Calculated properties

HSE06 predicts that a substitutional Mg impurity at the Hf site next to a substitutional S impurity at the O site in monoclinic HfO2 (charge +1, spin 1/2, on the O site with 3 Hf at a mean 2.08 Å, about C1 symmetry, nucleus: S with 1 O at 1.61 Å, 1 Mg at 2.43 Å and 2 Hf at 2.70 to 2.95 Å, part of the defect and with the most spin) (remark: this charge is never the stable one) has a quadrupole coupling eQVzz/h of ³³S of 52.3 MHz, a field-gradient asymmetry η of 0.64, a net spin on the atom (in its Voronoi cell) of 0.608 electrons, a net s spin on the atom (in its PAW sphere) of 0.027 electrons, a net p spin on the atom (in its PAW sphere) of 0.392 electrons and a net d spin on the atom (in its PAW sphere) of 0.007 electrons.
PBEsol on HSE06 geometries gives a substitutional S impurity at the O site next to interstitial Na in α-quartz SiO2 (charge 0, spin 1/2, about C1 symmetry, nucleus: S with 2 Si at 2.06 to 2.24 Å and 1 Na at 2.69 Å, part of the defect, 2.24 Å from the atom with the most spin) a quadrupole coupling eQVzz/h of ³³S of -18.4 MHz and a net spin on the atom (in its Voronoi cell) of 0.029 electrons.